r²SCAN+rVV10 predicts that triclinic C8H8DyNO9 (101) in P-1 (O-terminated, with O and H beneath, from the bulk band edges) (remark: 4f levels left out) has a VBM depth below vacuum of 6.13 eV.